{"compound": "reaction CuO(hfac)* → Cu(hfac)* + O* on Cu(111)", "system": "hfac: hexafluoroacetylacetonate", "method": "rev-vdW-DF2", "dTS(Cu-O), breaking bond [Å]": 2.73, "ν_imag of the transition state (magnitude, slab frozen) [cm⁻¹]": 6, "net Bader charge of the adsorbate at the transition state [e]": -1.15, "ZPE correction to the forward barrier [eV]": -0.01}
{"compound": "a Si dangling bond (backed by two N and one O) near the interface of Si2N2O on Si(001)", "system": "3.5 Å into the amorphous Si2N2O from interface 1, total charge 0, reaction: Si-H + H2O → Si-OH + H2", "method": "DFT-r2SCAN", "remark": "one path at one site in one model; not checked against measurements", "E(initial) w.r.t. isolated passivated site (q = 0) + gas-phase H2O [eV]": 0.03, "energy at the top of the reaction barrier, taking the isolated uncharged passivated site plus H2O in vacuum as zero [eV]": 1.67, "E_final − [E(isolated neutral passivated site) + E(H2O, gas)] [eV]": -0.09}
{"compound": "h-BN-like GaN with 8.33% In substitution on the cation sublattice, layers constrained to be planar", "system": "fully relaxed, single Ga44In4N48 SQS", "method": "r²SCAN+rVV10", "V per cation [Å^3]": 22.83, "lattice constant ratio (c/a)": 1.422}
{"compound": "[In(C6H6NO6)(H2O)3] dissolved in water", "system": "capped octahedral, singlet, ligand bound by 1 amine N and 3 carboxyl O; ligand, in any protonation state: nitrilotriacetate", "method": "ωB97M-V/SMD//B3LYP-D4 with 12 explicit outer waters", "Σq_IAO(outer H2O) [e]": -0.01}
{"compound": "bare Mo(110)", "system": "reaction MoCl5 → MoCl4* + Cl* at a full inhibitor layer of trimethylamine (bound by NMe3 → C3H8N* + ½ H2; 3.3 per nm²), 1.54 nm² cell", "method": "r²SCAN+rVV10", "remark": "the inhibitors move aside, over an unknown barrier", "TS Mo···Cl distance, shorter reacting contact [Å]": 2.57, "larger reactive Mo-Cl separation at the transition state [Å]": 2.75}
{"compound": "titanium diboride (TiB2)", "space_group": "P6/mmm, no. 191", "method": "RPBE on r²SCAN geometries", "formation energy [eV atom⁻¹]": -1.04, "lab value": "formation enthalpy -323.8 kJ/mol, or -1.119 eV/atom (298 K)"}
{"compound": "α-cristobalite SiO2(101) with 4.9 single silanols per nm²", "system": "Br atom (in Br2HHfO; bonded to Hf; one of 2 alike) of the adsorbed product of the step O-HfBr3* + H2O → O-HfBr2(OH)* + HBr (earlier: HfBr4 binds at O-H and loses Br as HBr), coverage 0.61 per nm²", "method": "PBEsol ΔSCF on r²SCAN+rVV10 geometries", "remark": "its lab check passed, but had no case like this; the product may have lower forms", "BE(Br 3d5/2) relative to E_vac of the surface prior to adsorption (single-line experimental calibration) [eV]": 74.52}
{"compound": "sapphire (alumina)", "system": "Zn-on-Al substitution next to a vacant Al site, at the lowest point of the migration energy curve", "method": "DFT-r2SCAN", "remark": "the pair may not be bound; a rival form or path lies close; not checked against measurements", "lowest principal value of the defect elastic dipole, q = -4, Fermi energy at the valence-band maximum (expansion positive) [eV]": 1.0, "elastic dipole P_mid (intermediate eigenvalue, positive for outward expansion of the crystal), charge -4, EF = VBM [eV]": 30.6, "P1 in the -4 charge state for EF = Ev (elastic dipole principal values ordered P1 ≥ P2 ≥ P3, positive for dilatation of the crystal) [eV]": 33.2}